Calculated properties

PBEsol gives a Ca_Sr center in SrPd₂Al (R3̄m) (1 out of 8) a substitution energy of 0.0 eV.
optB86b-vdW predicts that a Na_Ca center in scheelite-type CaMoO₄ (1 out of 8) (remark: doubtful: it includes the strain energy of another functional's geometry) has a substitution energy of 5.5 eV.
r2SCAN predicts that a Ga_Sn center in Cs₂SnCl₂At₂ (I4/mmm) (1 out of 5) has a substitution energy of 0.6 eV.
HSE06 predicts that a Sn_Ga center (site 1 of 2) in In₂Ga₃AlAs₆ (P2) (1 out of 6) (remark: doubtful: it includes the strain energy of another functional's geometry) has a substitution energy of 1.6 eV.
PBEsol predicts that a Ru_Ir center in CaIrO₄ (P2₁/c) (1 out of 4) (remark: doubtful: two programs disagree under PBEsol) has a substitution energy of -0.7 eV.
HSE06 predicts that a Ni_Ir center in Ir₃Sn₇ (Im3̄m) (1 out of 12) has a substitution energy of 1.6 eV.
r2SCAN predicts that a Co_Ir center (9-fold site) in Ir₅Sn₇ (I4mm) (1 out of 15) has a substitution energy of 0.9 eV.
HSE06 gives a Sn_Ga center in Mg₈Ga (I4/mmm) (1 out of 8) a substitution energy of -0.3 eV.
MACE-MPA-0 (machine-learned potential) predicts that Na substituting for Ga in rock-salt GaN (Fm-3m) (1 in 27) has a substitution energy of -0.7 eV.
PET-OMat-S (machine-learned potential) gives a C_P center in BaGaP₂O₈ (P3̄) (1 out of 6) a substitution energy of 5.7 eV.
HSE06 predicts that Si substituting for Al in L12 TiAl3 (Pm-3m) (1 in 48) (remark: doubtful: it includes the strain energy of another functional's geometry) has a substitution energy of 0.5 eV.
mBEEF gives a Cd_Ga center in Cr₃GaN (R3̄m) (1 out of 7) (remark: doubtful: it includes the strain energy of another functional's geometry) a substitution energy of 1.5 eV.
revTPSS gives a Co_Ir center in half-Heusler TaIrGe (1 out of 8) (remark: doubtful: it includes the strain energy of another functional's geometry) a substitution energy of 0.4 eV.
r2SCAN predicts that a Hg_Ga center in InGaS₂ (I4/mcm) (1 out of 8) has a substitution energy of 2.4 eV.
SOGGA predicts that a Ga_Al center in V₆AlSn (Pm3̄) (1 out of 4) (remark: doubtful: it includes the strain energy of another functional's geometry) has a substitution energy of -0.3 eV.
r2SCAN gives a Ti_Zr center (site 2 of 2) in LaZr₄Se₈ (R3̄m) (1 out of 16) a substitution energy of 0.8 eV.
MACE-MPA-0+D3(BJ) (machine-learned potential) predicts that an Ir_Sr center (9-fold site) in n = 2 Ruddlesden–Popper Sr₃Ti₂O₇ (1 out of 12) has a substitution energy of 8.7 eV.
SOGGA gives a Cu_Zn center in Zn₂SiO₅ (Cm) (1 out of 8) a substitution energy of 2.4 eV.
SevenNet-l3i5 (machine-learned potential) gives an As_Si center (site 2 of 3) in MoNi₂Si₃ (R3m) (1 out of 12) a substitution energy of 0.6 eV.
r2SCAN gives a Tl_Hg center in stannite-type Cu₂HgGeTe₄ (1 out of 4) a substitution energy of 0.3 eV.
PBEsol gives a Zn_Hg center in Cu₂HgGeS₂Se₂ (Fmm2) (1 out of 4) a substitution energy of -0.9 eV.
HSE06 gives a Ge_C center (site 3 of 3) in Ta₆C₃N (R3) (1 out of 12) (remark: doubtful: it includes the strain energy of another functional's geometry) a substitution energy of 4.6 eV.
PET-OMat-S (machine-learned potential) predicts that a Pt_Ni center in CaNi₄Sn₂ (I4/mcm) (1 out of 16) has a substitution energy of -0.6 eV.
HSE06 predicts that Sr substituting for K (site 1 of 2) in K3LaBr6 (R-3) (1 in 12) (remark: doubtful: it includes the strain energy of another functional's geometry) has a substitution energy of 1.0 eV.
MACE-MPA-0+D3(BJ) (machine-learned potential) gives a Br_Se center in CdHg₂S₂Se (C2) (1 out of 4) a substitution energy of -0.4 eV.
PET-OMat-S (machine-learned potential) predicts that a Pd_Ir center in IrCoNi₂Al₄ (R3̄m) (1 out of 4) has a substitution energy of 0.2 eV.
r2SCAN+D3(BJ) predicts that an I_Cl center (site 1 of 2) in Bi₂STeCl₂ (P3m1) (1 out of 8) has a substitution energy of 0.7 eV.
HSE06 predicts that a Bi_Cd center in MgCdSi₂P₄ (I4̄) (1 out of 4) (remark: doubtful: it includes the strain energy of another functional's geometry) has a substitution energy of 2.7 eV.
r2SCAN+D3(BJ) gives an In_Cd center (site 1 of 3) in Cd₅S₃Se₂ (C2) (1 out of 15) a substitution energy of 0.9 eV.
PBEsol predicts that a Pb_Fe center (site 1 of 2) in orthorhombic FeSi₂ (1 out of 8) has a substitution energy of 7.0 eV.
r2SCAN+D3(BJ)-ATM predicts that a Ta_Sn center (site 4 of 4) in Sn₄S₆SeTe (P3m1) (1 out of 16) has a substitution energy of -1.5 eV.
r2SCAN predicts that a Ga_Cd center (next to 2 Se and 2 Te) in MgCd₂SeTe₂ (Imm2) (1 out of 10) has a substitution energy of 1.3 eV.